Simulation summary

PET-OMAD-S (machine-learned potential) run on ordered PbSe0.5S0.5 (P4/mmm, No. 123) finished: ΔE_mix vs. Fm-3m PbSe and Fm-3m PbS = 11.07 meV atom⁻¹